monoclinic HfO2(-111) hydroxylated to 2.3 bridged and 2.3 terminal OH groups/nm², surface O atom (bonded to Hf, and to Hf of the adsorbate; accepting an H bond from O; level with the adsorbate-free surface's top heavy atom) beside the adsorbed product of the step O-Hf(NMe2)3* + O → O-Hf(NMe2)2(NMeCH2)* + OH (earlier: Hf(NMe2)4 binds at O-H and loses NMe2 as HNMe2), adsorbed at a surface density of 0.76 × 10¹⁴ per cm² | r2SCAN ΔSCF on r2SCAN+rVV10 geometries (remark: its lab check passed, but had no case like this; the product may have lower forms) | core-level O 1s binding energy (from the vacuum level of the adsorbate-free surface, calibrated to one measured line) 534.91 eV | core-level O 1s binding-energy shift (relative to the substrate's own line) -0.29 eV | initial-state part of the O 1s shift (relative to the substrate's own line) -0.30 eV | final-state (screening) part of the O 1s shift (relative to the substrate's own line) 0.01 eV